## BaBrF₅Sn₂ (space group P4/nmm)
r²SCAN shifted to the HSE06 gap results
optical absorption edge at 1 μm⁻¹ (direct transitions only): 3.87 eV
theoretical absorption threshold measured from the band-gap energy: 0.41 eV
optical absorption edge at 10 μm⁻¹ (direct transitions only): 4.35 eV
direct-transition absorption coefficient α(589 nm): 0.00 per μm
limiting efficiency of a 0.5-micrometre-thick solar cell based on the direct absorption spectrum: 0.1 %

## Al₂CaO₆Si (space group C2/c)
r²SCAN shifted to the HSE06 gap results
optical absorption edge at 1 μm⁻¹ (direct transitions only): 6.87 eV
theoretical absorption threshold measured from the band-gap energy: 0.73 eV
optical absorption edge at 10 μm⁻¹ (direct transitions only): 7.74 eV
direct-transition absorption coefficient α(589 nm): 0.00 per μm
limiting efficiency of a 0.5-micrometre-thick solar cell based on the direct absorption spectrum: 0.0 %

## BaLi₂O₇V₂ (space group R32)
r²SCAN shifted to the HSE06 gap results
optical absorption edge at 1 μm⁻¹ (direct transitions only): 5.13 eV
theoretical absorption threshold measured from the band-gap energy: 0.02 eV
optical absorption edge at 10 μm⁻¹ (direct transitions only): 5.20 eV
direct-transition absorption coefficient α(589 nm): 0.00 per μm
limiting efficiency of a 0.5-micrometre-thick solar cell based on the direct absorption spectrum: 0.0 %

## F₃O₃V₂ (space group P1)
r²SCAN+U shifted to the HSE06 gap results
optical absorption edge at 1 μm⁻¹ (direct transitions only): 2.83 eV
theoretical absorption threshold measured from the band-gap energy: 0.01 eV
optical absorption edge at 10 μm⁻¹ (direct transitions only): 3.11 eV
direct-transition absorption coefficient α(589 nm): 0.00 per μm
limiting efficiency of a 0.5-micrometre-thick solar cell based on the direct absorption spectrum: 6.4 %

## C₁₁H₁₄N₄O₅ (space group P1̄)
r²SCAN+rVV10 shifted to the HSE06 gap results
optical absorption edge at 1 μm⁻¹ (direct transitions only): 4.39 eV
theoretical absorption threshold measured from the band-gap energy: 0.07 eV
optical absorption edge at 10 μm⁻¹ (direct transitions only): 4.40 eV
direct-transition absorption coefficient α(589 nm): 0.00 per μm
limiting efficiency of a 0.5-micrometre-thick solar cell based on the direct absorption spectrum: 0.0 %

## ClI₅Rb₂Th (space group I4mm)
r²SCAN+rVV10 shifted to the HSE06 gap results
optical absorption edge at 1 μm⁻¹ (direct transitions only): 3.94 eV
theoretical absorption threshold measured from the band-gap energy: 0.23 eV
optical absorption edge at 10 μm⁻¹ (direct transitions only): 4.16 eV
direct-transition absorption coefficient α(589 nm): 0.00 per μm
limiting efficiency of a 0.5-micrometre-thick solar cell based on the direct absorption spectrum: 0.1 %

## AsCaHO₄ (space group P2/c)
r²SCAN shifted to the HSE06 gap results
optical absorption edge at 1 μm⁻¹ (direct transitions only): 5.68 eV
theoretical absorption threshold measured from the band-gap energy: 0.11 eV
optical absorption edge at 10 μm⁻¹ (direct transitions only): 6.97 eV
direct-transition absorption coefficient α(589 nm): 0.00 per μm
limiting efficiency of a 0.5-micrometre-thick solar cell based on the direct absorption spectrum: 0.0 %

## O₄SeSr (space group Cmcm)
r²SCAN shifted to the HSE06 gap results
optical absorption edge at 1 μm⁻¹ (direct transitions only): 6.81 eV
theoretical absorption threshold measured from the band-gap energy: 0.84 eV
optical absorption edge at 10 μm⁻¹ (direct transitions only): 7.15 eV
direct-transition absorption coefficient α(589 nm): 0.00 per μm
limiting efficiency of a 0.5-micrometre-thick solar cell based on the direct absorption spectrum: 0.0 %

## C₁₃H₁₄N₂O₄S₂ (space group P2₁)
r²SCAN+rVV10 shifted to the HSE06 gap results
optical absorption edge at 1 μm⁻¹ (direct transitions only): 5.10 eV
theoretical absorption threshold measured from the band-gap energy: 0.20 eV
optical absorption edge at 10 μm⁻¹ (direct transitions only): 5.13 eV
direct-transition absorption coefficient α(589 nm): 0.00 per μm
limiting efficiency of a 0.5-micrometre-thick solar cell based on the direct absorption spectrum: 0.0 %

## C₈H₂₀N₂O₉ (space group C2/c)
r²SCAN+rVV10 shifted to the HSE06 gap results
optical absorption edge at 1 μm⁻¹ (direct transitions only): 5.35 eV
theoretical absorption threshold measured from the band-gap energy: 0.17 eV
optical absorption edge at 10 μm⁻¹ (direct transitions only): 6.49 eV
direct-transition absorption coefficient α(589 nm): 0.00 per μm
limiting efficiency of a 0.5-micrometre-thick solar cell based on the direct absorption spectrum: 0.0 %

## Cs₂H₆Si (space group P3̄m1)
r²SCAN shifted to the HSE06 gap results
optical absorption edge at 1 μm⁻¹ (direct transitions only): 4.47 eV
theoretical absorption threshold measured from the band-gap energy: 1.21 eV
optical absorption edge at 10 μm⁻¹ (direct transitions only): 4.89 eV
direct-transition absorption coefficient α(589 nm): 0.00 per μm
limiting efficiency of a 0.5-micrometre-thick solar cell based on the direct absorption spectrum: 0.1 %

## K₂O₄U (space group I4/mmm)
r²SCAN shifted to the HSE06 gap results
optical absorption edge at 1 μm⁻¹ (direct transitions only): 4.68 eV
theoretical absorption threshold measured from the band-gap energy: 0.76 eV
optical absorption edge at 10 μm⁻¹ (direct transitions only): 4.73 eV
direct-transition absorption coefficient α(589 nm): 0.00 per μm
limiting efficiency of a 0.5-micrometre-thick solar cell based on the direct absorption spectrum: 0.0 %